Hf6MnAsP (space group P-6), spins ferromagnetic by optPBE-vdW => DOS within ~0.4 eV of EF 0.809 states/eV per atom, spin polarisation in the vicinity of the Fermi level 0.08 %